- diffusion of the pair of substitutional Cu and a vacancy on Ta sites along the (10-13) twin boundary in WC-type TaN: DFT (r2SCAN) (remark: not checked against measurements; not relaxed in its magnetic state) segregation energy from the same defect in bulk TaN (negative if bound) -3.14 eV